Computed values

At the r²SCAN level, Al at the Σ27(115)[1-10] STGB in fcc Cu (solute swapped for a Cu atom 2.0 Å from the plane of the boundary, one per 1.00 nm² of boundary area) (remark: this method missed its lab check) shows a segregation energy from a substitutional site in bulk Cu (negative if bound) of -0.02 eV.